[HSE06 on r²SCAN geometries] fluorinated α-Al2O3(0001), with 15.3 bridging F per nm², then modified (O replaced by 2 F: 1.5 per nm²), recoil ejection of AlF2 from the surface, kick along the outward normal to the group AlF2 as a whole, which has 3 Al-F bonds to the surface and whose Al lies 1.10 Å below the highest atom, 1.37 nm² cell at 0 K (remark: not checked against measurements): rigid separation energy of neutral AlF2 from the surface (no atoms relaxed) = 8.92 eV